Calculated properties

Formula & Case & Functional & Remark & Ir-Ir bond length (min) [angstrom] & Longest Ir–Ir bond length [angstrom] & d(Ir–N_ads) [angstrom] \\
\hline
Ir(111) with one fcc-bound O atom per four top-layer Ir atoms (2×2 periodicity) & surface Ir atom (bonded to 9 Ir, and to N of the adsorbate; 1.1 Å below the adsorbate-free surface's top heavy atom) beside reacted Co(CO)3(NO) (split into C2CoNO3 (on Ir) and CO (on Ir and O)), areal coverage of 0.98 per square nanometer & r2SCAN+rVV10 & other products may be lower & 2.71 & 2.80 & 1.95 \\